| formula | functional | remark | reaction energy with each species adsorbed separately [eV] |
|---|---|---|---|
| surface step C2H4* + O* → CH2CH* + OH* on the (110) face of tungsten | r²SCAN+rVV10//rev-vdW-DF2 | not checked against measurements | 0.66 |